{"compound": "pristine molybdenum (110) substrate", "system": "surface Mo atom (bonded to 10 Mo, and to Zn of the adsorbate; level with the adsorbate-free surface's top heavy atom; one of 3 alike) beside reacted ZnMe2 (split into CH3Zn (on Mo) and CH3 (on Mo)), surface concentration Γ = 0.89 nm⁻²", "method": "r²SCAN ΔSCF on r²SCAN+rVV10 geometries", "remark": "its lab check passed, but had no case like this; other products may be lower", "core-level Mo 3d5/2 binding energy (from the Fermi level, calibrated to one measured line) [eV]": 227.63, "core-level Mo 3d5/2 binding-energy shift (relative to the substrate's own line) [eV]": -0.26, "initial-state part of the Mo 3d5/2 shift (relative to the substrate's own line) [eV]": -0.16, "final-state (screening) part of the Mo 3d5/2 shift (relative to the substrate's own line) [eV]": -0.10}